A Ga atom (bonded to 4 O; 3.88 Å from the defect) at an O vacancy holding one H (charge +1; as H on metal; the missing O was bonded to 2 Ga and 1 Zn; nearest metals Ga at 1.6 Å, Zn at 2.3 Å, Ga at 2.8 Å, Ga at 2.8 Å and Ga at 3.2 Å) in amorphous Ga-Zn-O with Ga:Zn = 5:1 was studied in DFT (r2SCAN) (remark: such values missed their lab check; a learned potential made the glass; the sign means little, as η is near 1), where its quadrupole coupling C_Q of ⁷¹Ga equals 12.0 MHz and its field-gradient asymmetry η equals 0.94.